Compound	Symmetry	Functional	Result
Ba3MgGa3	P63/mmc	r²SCAN	magnetisation 0.027 T; spin polarisation at Fermi level 18 %
NbHf₂Si₂	P4/mbm, no. 127	r²SCAN	electrons per atom (filled shells, Hf 5d) 3.2; band centre from the Fermi level (filled shells, Hf 5d) -2.35 eV; electrons per atom (filled shells, Nb 4d) 4.3; band centre from the Fermi level (filled shells, Nb 4d) -1.71 eV; electrons per atom (filled shells, Si 3p) 2.9; band centre from the Fermi level (filled shells, Si 3p) -3.42 eV
Ti2O(PO4)2	P-1	r²SCAN	elastic constant (C11) 112 GPa; elastic constant (C12) 24.5 GPa; elastic constant (C13) 28.6 GPa; elastic constant (C22) 33.1 GPa; elastic constant (C23) 25.1 GPa; elastic constant (C33) 89.3 GPa
Sn₂Y₄Ge	C2/m, no. 12	r²SCAN	calculated band gap 0.00 eV
LiNaK₂Te₂	Ibam, no. 72	r²SCAN+rVV10 shifted to the HSE06 gap	refractive index at long wavelengths 2.07; electronic permittivity 4.28; refractive index at 589 nm 2.20; birefringence at long wavelengths 0.017; birefringence at 589 nm 0.021; Abbe number 11
AlPtO₂	R3̄m, no. 166	r²SCAN	nearest neighbours (Al–O) 1.89 Å; nearest neighbours (Pt–O) 2.04 Å
Tm3Pt2Ga9	Immm	r²SCAN	formation energy -0.74 eV per atom
Zr12AgIn3	P4/mmm	r²SCAN	electrons per atom (filled shells, Zr 4d) 3.1; band centre from the Fermi level (filled shells, Zr 4d) -1.36 eV; electrons per atom (filled shells, Ag 4d) 9.7; band centre from the Fermi level (filled shells, Ag 4d) -4.91 eV; electrons per atom (filled shells, In 5s) 1.1; band centre from the Fermi level (filled shells, In 5s) -6.26 eV